Calculated properties

With DFT (r2SCAN), we obtain for Sr2YGaS5 (space group Cmc21, No. 36) an elastic modulus c11 of 119 GPa, an elastic modulus c12 of 28.4 GPa, an elastic modulus c13 of 29.5 GPa, an elastic modulus c22 of 64.3 GPa, an elastic modulus c23 of 40.0 GPa and an elastic modulus c33 of 68.2 GPa.